Task: estimate the r2SCAN+U result for monoclinic Rb2NaCeBr6 in P2_1/c.
Answer: site moments (Ce) 1.00 μB

Q: What does r2SCAN give for orthorhombic CoSeS in Pmn2_1?
A: The site moments (Co) is 1.09 μB and the site moments (Se) is -0.05 μB.

Task: estimate the r2SCAN result for Ca3Ni6PdPt2 in R-3m.
Answer: site moments (Ni) 0.55 μB, site moments (Pd) 0.05 μB and site moments (Pt) 0.17 μB

Task: estimate the r2SCAN result for cubic V2Fe21B6 in Fm-3m.
Answer: site moments (V) -1.78 μB and site moments (B) -0.21 μB